First-principles data

Compound & Space group & Method & Result \\
\hline
RbBa5Nb2Te10 & I422, No. 97 & r²SCAN & ρ 5.29 g/cc; energy relative to competing phases 108 meV atom⁻¹; atomization energy per atom 3.96 eV/atom; D(EF) 0.22 per eV per atom \\
Ca3MoO5 & C2/c, No. 15 & r²SCAN & ρ 4.20 g/cc; energy relative to competing phases 108 meV atom⁻¹; atomization energy per atom 5.69 eV/atom \\